## hexagonal ZrNi (P-6m2), under 7.5 GPa
PBE results
density of states within about 0.2 eV of the Fermi level: 0.589 states/eV per atom

## hexagonal GaAs (P63/mmc)
r2SCAN results
density of states within about 0.2 eV of the Fermi level: 0.395 states/eV per atom
mean Fermi velocity: 7.643 10⁵ m/s
energy relative to the zinc blende structure: 438.1 meV/atom

## monoclinic Pd2SiGe (P21)
r2SCAN results
remark: doubtful: it relaxed to a cell whose proportions differ from the given one's by over 8%
density of states within about 0.2 eV of the Fermi level: 0.260 states/eV per atom

## trigonal Ni2Al (P-3m1), uniaxial [11-20] strain of +1.5%
r2SCAN results
density of states within about 0.2 eV of the Fermi level: 0.546 states/eV per atom
energy relative to the unstrained cell: 0.195 meV/atom
uniaxial stress, positive in tension: 0.362 GPa

## rhombohedral HfZrN2 (R-3m), biaxial ε_∥ = -2.25%, (0001) plane
WC results
density of states within about 0.2 eV of the Fermi level: 0.291 states/eV per atom
mean Fermi velocity: 8.363 10⁵ m/s

## trigonal RuMo2Si6 (P-3m1), under 1.5 GPa
rSCAN results
density of states within about 0.2 eV of the Fermi level: 0.507 states/eV per atom

## trigonal Re2SeTe3 (P3m1)
r2SCAN results
density of states within about 0.2 eV of the Fermi level: 0.459 states/eV per atom
spin polarisation near the Fermi level: 65.73 %

## VGe2Sb (R3m)
PBEsol results
density of states within about 0.2 eV of the Fermi level: 0.748 states/eV per atom
mean Fermi velocity: 2.485 10⁵ m/s

## rhombohedral PdCoSi4 (R-3m)
vdW-DF-cx results
density of states within about 0.2 eV of the Fermi level: 0.177 states/eV per atom

## NbZr3N4 (Cmmm), +4.5% shear strain between [001] and [100]
RPBE results
density of states within about 0.2 eV of the Fermi level: 0.396 states/eV per atom

## Heusler TiCo2Sn (Fm-3m)
PBE results
remark: doubtful
density of states within about 0.2 eV of the Fermi level: 0.309 states/eV per atom
spin polarisation near the Fermi level: 70.41 %

## TaMoSe4, free-standing 2D crystal
PBEsol results
density of states within about 0.2 eV of the Fermi level: 0.578 states/eV per atom

## rhombohedral InAlNAs (R3m), cell parameters taken from InGaNAs
optB88-vdW results
density of states within about 0.2 eV of the Fermi level: 0.298 states/eV per atom

## monoclinic WP2 (C2/m), uniaxial [010] strain of -0.8%
PBEsol results
density of states within about 0.2 eV of the Fermi level: 0.264 states/eV per atom
energy relative to the unstrained cell: 0.886 meV/atom
uniaxial stress, positive in tension: -2.357 GPa

## hexagonal BiTaSe4 (P-6m2)
PBE+D3(BJ) results
density of states within about 0.2 eV of the Fermi level: 0.745 states/eV per atom

## tetragonal TlYSn2O6 (I-42m)
LDA results
density of states within about 0.2 eV of the Fermi level: 0.043 states/eV per atom